Within HSE06-D3(BJ)//r2SCAN+rVV10, the reaction C5H13O2Si* + H2 → C5H14O2Si + H* at a full inhibitor layer of trimethoxy(propyl)silane (bound by Si(nPr)(OMe)3 + H* → SiC5H13O2* + CH4O; 2.8 per nm²) on amorphous SiO2 film surface with an areal OH density of 4.1/nm² (in-plane cell area 1.45 nm²) (remark: r2SCAN+rVV10 missed its lab check on layers' densities and losses; one patch of a glass that a learned potential made; the slab has a lower form) is found to have a transition-state energy (relative to the separated reactants) of 2.55 eV, a largest barrier from a minimum on the path itself of 2.53 eV, a reaction energy (from the separated reactants to the adsorbed products) of 1.53 eV, a reaction energy (from the separated reactants to the separated products) of 1.99 eV and a desorption energy of the gaseous product of 0.46 eV. The reaction Ta(NMe2)5 → Ta(NMe2)4* + NMe2* (Ta(NMe2)5 = pentakis(dimethylamido)tantalum) at a full inhibitor layer of acetic acid (bound by AcOH → C2H3O2* + ½ H2; 7.6 per nm²), less one molecule per cell, on bare Ru(0001) surface (in-plane cell area 1.57 nm²) was studied in optB88-vdW//r2SCAN+rVV10 (remark: not checked against measurements; a surface atom is drawn up, over an unknown barrier; from a constrained structure, not a true saddle), where its transition-state energy (relative to the separated reactants) equals 5.99 eV, its activation barrier (from the adsorbed state) equals 6.79 eV and its shift of the transition-state energy by the inhibitor (inhibited less uninhibited surface, each at its best site) equals 7.53 eV.